When the (010) facet of RbBeCl<sub>3</sub> (Cmc2<sub>1</sub>) (13.7 Å slab) is calculated with HSE06, the ionization potential is 7.7 eV.

When a slab cut parallel to the (100) plane of Mg<sub>3</sub>Hf<sub>2</sub>TiN<sub>6</sub> (~13 Å thick, indexed on the ordered crystal's axes, outermost Mg replaced by Ca) is calculated with HSE06, the ionization potential is 3.2 eV.

When a 2D form of AgCrP<sub>2</sub>S<sub>6</sub> (silver chromium thiophosphate) (P2/c) (N = 2 layers) is calculated with r2SCAN+rVV10 (remark: not the ground state), the ionization potential is 6.2 eV.

We ran HSE06 on the (11-20) surface of RbScS2 (R-3m) (7.6 Å film) and found that its ionization potential is 5.0 eV.

When the (100) surface of Ga3NAsSb (Imm2) (5.6 Å film) is calculated with r2SCAN, the ionization potential is 4.7 eV.

We ran r2SCAN+rVV10 on the (110) facet of Pb<sub>4</sub>SnS<sub>5</sub> (I4/m) (19.7 Å slab) and found that its ionization potential is 4.1 eV.

When the (100) facet of Na<sub>4</sub>GaI<sub>5</sub> (C2/m) (19.7 Å slab) is calculated with LDA, the ionization potential is 5.3 eV.

When the (100) facet of TlPbBr<sub>3</sub> (Cmcm) (8.7 Å slab) is calculated with HSE06, the ionization potential is 6.5 eV.